With r²SCAN, we obtain for the neutral point defect In_P (site 1 of 4) in indium gallium phosphide (In2GaP3) [Pmm2, #25] (supercell size: 24 atoms) (remark: doubtful: the moment doesn't fit the electron count, so bands are partly filled on this k-mesh) a calculated gap between the highest occupied and lowest unoccupied levels of 0.000 eV. With r²SCAN, we obtain for Ir2Co3 intermetallic [I4/mmm, #139] a near-Fermi-level density of states (DOS, window half-width ≈ 0.4 eV) of 1.072 states/eV per atom, a near-EF spin polarization of -42.54 % and a largest local spin magnetic moment μ_spin of 2.064 μ_B.